Simulation summary

A sheet of 1T-HfSe2 (P-3m1) (2 layers) was studied in r2SCAN+rVV10, where its VBM depth below vacuum equals 5.80 eV.
Within PBEsol, a 2D form of GeBi2Te4 (under +1% of biaxial strain in its plane) (remark: doubtful) is found to have a VBM depth below vacuum of 5.27 eV.
Within r²SCAN, SnNaN(11-20) (#186) (5.0 Å film) is found to have a VBM depth below vacuum of 3.02 eV.
ordered Mg0.2Zn0.8S(11-20) (#160) (7.8 Å film) was studied in PBE, where its VBM depth below vacuum equals 6.21 eV.
Experiment gives ZnTe (F-43m) an ionisation energy of 5.79 eV. The (10-10) surface of wurtzite ZnTe (P63mc) (11.1 Å film) was studied in HSE06@PBE, where its VBM depth below vacuum equals 5.61 eV.
The (10-10) surface of PbCdSSe (P63mc) (10.7 Å film) was studied in r²SCAN, where its VBM depth below vacuum equals 5.53 eV.
Within PBE+D3(BJ), the (001) surface of KSbO2 (C2/c) (4.6 Å film) is found to have a VBM depth below vacuum of 4.47 eV.
Within LDA, a 2D form of WS3 (#130) (2 layers) is found to have a VBM depth below vacuum of 6.02 eV.
Within PBEsol, AlGaInP3(11-20) (#156) (7.9 Å film) is found to have a VBM depth below vacuum of 5.48 eV.
Within PBE, Zn2PI(11-20) (#160) (4.0 Å film) is found to have a VBM depth below vacuum of 5.85 eV.
LiBC(11-20) (#194) (5.5 Å film) was studied in PBE, where its VBM depth below vacuum equals 4.18 eV.
Experiment gives HgSe (F-43m) an ionisation energy of 5.8 eV (photoelectric threshold). Within LDA, the (10-10) surface of cinnabar-type HgSe (P3121) (6.1 Å film) is found to have a VBM depth below vacuum of 5.53 eV.
The (010) surface of SiGe2N4 (P21/m) (4.5 Å film) was studied in LDA, where its VBM depth below vacuum equals 6.27 eV.
In the lab, GaTe (C2/m) shows an ionisation energy of 4.95 eV. Within PBE+D3(BJ), a 2D form of h-GaTe (3 layers) is found to have a VBM depth below vacuum of 4.71 eV.
A sheet of HfSeS was studied in r²SCAN, where its VBM depth below vacuum equals 6.29 eV.
ZnGeN2(11-20) (#160) (6.4 Å film) was studied in PBE, where its VBM depth below vacuum equals 5.60 eV.